Compound	Space group	Case	Method	Result
Sc3BiSe6	P21/m	-	DFT (r2SCAN)	D_calc 5.601 g/cm^3; average distance from each atom to its closest neighbor 2.728 Å; unit-cell parameter a 11.34 Å; b 3.981 Å; unit-cell edge length c 11.41 Å; β angle of the conventional unit cell 109.8 °
(311) L12 Pt3In surface	Pm-3m, no. 221	7.2 Å thick film	HISS	electron work function 4.97 eV
Ti2Pd9Al intermetallic	P4/mmm, no. 123	Pb_Al defect, site fraction 1/4	PET-OMat-S (machine-learned potential)	substitution energy E_sub 1.62 eV
MgSc4Ag intermetallic	-	(101)-oriented film, ca. 13 Å thick, outermost scandium exchanged for zirconium	PBEsol+SOC	D(E) averaged from about 0.2 eV below to about 0.2 eV above EF 1.476 states/eV per atom
PtPd4Se8	R-3m	-	DFT-PBEsol	incompressibility 52 GPa
MgCu2SiS4	Pmn2_1, no. 31	Pt_Cu defect, 6.25% Pt doping	optB88-vdW	net spin magnetization integrated over the cell 0.997 μB; largest atomic spin magnetic moment 0.362 μB
WPd2Pt intermetallic	Fmmm, no. 69	-	MACE-MPA-0 (machine-learned potential)	formation energy referenced to the I4/mmm phases of WPd3 and WPt3 -4.528 meV per atom
copper silver indium telluride (CuAg3In4Te8)	R3m, no. 160	-	PET-MAD-S 1.6 (machine-learned potential)	modulus of rigidity (Hill average) 11.77 GPa; isotropic Young's modulus in the Voigt–Reuss–Hill (VRH) scheme 32.03 GPa; second-order elastic constant C11 64.20 GPa; second-order elastic constant C12 36.58 GPa; second-order elastic constant C13 21.84 GPa; second-order elastic constant C33 60.19 GPa